{"formula": "Ag2LiFrS2", "sg": "No. 12", "xc": "PBE0", "remark": "doubtful: it includes the strain energy of another functional's geometry", "energy of mixing from FrLi3S2 and FrAg3S2 in the P-3m1 structure [meV/atom]": -19.19}